First-principles data

Task: estimate the optB88-vdW//rev-vdW-DF2 result for SiCl₂I₂_ads → SiCl₂I_ads + I_ads on silicon-terminated Mo₅Si₃(110) (remark: the same calculation in rev-vdW-DF2 missed its lab check; DFT didn't follow the whole path).
Answer: Ea from the adsorbed reactant 0.12 eV and apparent activation barrier, referenced to the gas-phase reactant -0.71 eV

Q: What does rev-vdW-DF2 give for the decomposition of surface-bound N₂H₄ to surface-bound NH₂NH and H on Rh(211) with 5.6 coadsorbed Cl atoms per nm² (simulation cell of 1.07 nm² in the surface plane) (remark: this method missed its lab check on clean surfaces' barriers; the layer rearranges into a higher form than its reference, and a lower one may exist)?
A: The Ea from the adsorbed reactant is 1.06 eV, the reverse activation barrier from the separately adsorbed products is 0.84 eV and the transition-state energy relative to that on the clean surface, both referenced to the gas phase is 0.26 eV.